First-principles data

Within r2SCAN+D3(BJ)-ATM, a neutral vacant O site in Sn2Ti2Sc2O (I4/mmm, #139) (35-site supercell) is found to have a density of states N(E) averaged over approximately EF ± 0.4 eV of 0.871 states/eV per atom.